Calculated properties

[r²SCAN+rVV10, from the Fermi surface] Ca₂Os₂I in P6₃/mmc: average plasma frequency = 2.21 eV
[r²SCAN, from the Fermi surface] RhIr₃B in R3m: average plasma frequency = 6.81 eV
[r²SCAN, from the Fermi surface] CsRh₂Bi₂ in I4/mmm: average plasma frequency = 3.05 eV
[r²SCAN, from the Fermi surface] TiFe₃ in Fm3̄m: average plasma frequency = 4.72 eV